DFT results

Sb_6/NH-TiN(111) (full NH layer on the next N sites), lowest-energy structure found, unreacted with the surface; RPBE (remark: the same calculation in r2SCAN+rVV10 missed its lab check; another search's cluster is lower in this method; an idealized termination); mean adsorption energy per atom relative to free atoms (positive = exothermic) 2.07 eV; ΔE of fission into supported clusters of size 4 and 2 0.92 eV; ΔE of fission into supported clusters of size 3 and 3 2.04 eV
Si(111):Cl with one Cl per top Si, etch step F(g) → F (on the site's own Si), with none of the surface's bonds parted (the first reaction of F• near the Si-Si back bond of (*Si)3SiCl), surface unit cell of 1.15 nm²; rev-vdW-DF2//r²SCAN+rVV10 (remark: r2SCAN+rVV10 missed its lab check on barriers; another bond may react more easily; its electronic state is in doubt; semilocal DFT tends to lower or remove radicals' barriers; the etchant has already bound at the start; the saddle may be that of another motion); activation energy from the initial state 0.31 eV; transition-state energy vs. reactants at infinite separation -2.93 eV
triply charged cation [Ga(C4H13N3)(H2O)3]³⁺ in water, octahedral, singlet, ligand bound by 3 amine N; ligand, in any protonation state: diethylenetriamine; ωB97M-V/SMD//B3LYP-D4 with no outer waters; orbital energy of the HOMO -11.367 eV; E_LUMO (possibly a diffuse state) 0.259 eV; solvation energy from a continuum solvent model -1799.1 kJ/mol; dipole moment (origin at the center of mass) 8.46 D
bare Al(111), ordered monolayer of the phosphonic acid C18H39O3P (R-PO(OH)2 → RPO3H* + ½ H2, R = octadecyl); r²SCAN+rVV10 on rev-vdW-DF2 geometries (remark: this kind of calculation missed its lab check); most favourable monolayer density in terms of energy per molecule (of 3.63, 4.15 and 4.84) 3.63 molecules/nm²
Y,Gd-codoped polar orthorhombic (Pca2_1) ZrO2 with Y on 3.12% and Gd on 3.12% of the cation sites and compensating vacancies on 1.56% of the O sites, stress-free, Zr30YGdO63 SQS supercell, one configuration; HSE06 (remark: not checked against measurements; 4f levels left out); theoretical energy gap (counting any defect levels) 4.88 eV
cubic diamond (C), divacancy (V_C–V_C), total magnetic moment 0 μB for q = +2 and 1 μB for q = +1; DD-r²SCAN (remark: such values missed their lab check); photon energy of vertical emission on electron capture at charge +2, if radiative 5.29 eV; vertical photoionization energy for electron emission from charge state +1 5.52 eV; vertical emission energy for radiative hole capture at charge state +1 0.07 eV; vertical optical transition energy for hole ionization at q = +2 0.30 eV
Ir(111) (clean surface), C atom (bonded to 2 H, N and C; one of 4 alike) of intact adsorbed SiH2(NEt2)2, at a coverage of 0.63/nm²; r²SCAN ΔSCF on r²SCAN+rVV10 geometries (remark: its lab check passed, but had no case like this; at best metastable, as a reacted form is lower); C 1s core-level binding energy relative to EF (calibrated against one experimental peak) 284.91 eV
pre-reactive complex of the gas-phase protonolysis reaction Sn(N(CH3)2)4 + N2H4 -> Sn(N(CH3)2)3(NH2NH) + HN(CH3)2, singlet spin state; PBE0-D3(BJ)//ωB97X-D3(BJ) (remark: not checked against measurements); H − H(separated reactants) at 298 K -27.0 kJ/mol